Q: What does r²SCAN+U give for Y5Mo2O12 in C2?
A: The density is 5.48 g/cm³ and the energy above competing phases is -6 meV/atom.

Q: What does r2SCAN give for hexagonal TaMnSi in P-62m?
A: The density is 10.40 g/cm³, the energy above competing phases is 24 meV/atom, the cohesive energy is 5.84 eV/atom and the states at Fermi level is 0.50 per eV per atom.

Task: estimate the PBEsol result for tetragonal CaGaN in P4/nmm.
Answer: density 4.41 g/cm³, energy above competing phases -21 meV/atom and states at Fermi level 0.15 per eV per atom
In the lab, CaGaN (phase not stated) shows a density of 4.268 g/cm³ (tetragonal, X-ray density).

Q: What does r2SCAN give for cubic Co3Os in Fm-3m?
A: The density is 12.52 g/cm³, the energy above competing phases is 222 meV/atom, the cohesive energy is 5.35 eV/atom and the states at Fermi level is 0.90 per eV per atom.

Q: What does r2SCAN give for SrGa2O4 in Pnma?
A: The density is 6.28 g/cm³, the energy above competing phases is 101 meV/atom and the cohesive energy is 5.05 eV/atom.

Task: estimate the r2SCAN result for cubic BaSnO3 in Pm-3m.
Answer: density 7.15 g/cm³, energy above competing phases -35 meV/atom and cohesive energy 5.20 eV/atom
When it is measured, the density is 7.23 g/cm³ (cubic perovskite, calculated from measured lattice constant).

Q: What does PBEsol give for cubic VCr in Pm-3m?
A: The density is 7.17 g/cm³, the energy above competing phases is -4 meV/atom and the states at Fermi level is 0.83 per eV per atom.

Task: estimate the r2SCAN result for orthorhombic BaRuGa3 in Cmcm.
Answer: density 6.88 g/cm³, energy above competing phases 212 meV/atom, cohesive energy 3.68 eV/atom and states at Fermi level 0.78 per eV per atom